Q: What does r²SCAN+rVV10 give for La(iPrCp)3 adsorbed on bare Cu(111) (molecular adsorption, coverage 0.67 nm⁻²)?
A: The shortest interfacial C-Cu bond, adsorbate C to substrate Cu is 2.29 angstrom, the largest change in lanthanum-carbon bond length on adsorption is 0.146 angstrom, the largest C-C bond length change upon adsorption is 0.020 angstrom and the largest change in carbon-hydrogen bond length on adsorption is 0.016 angstrom.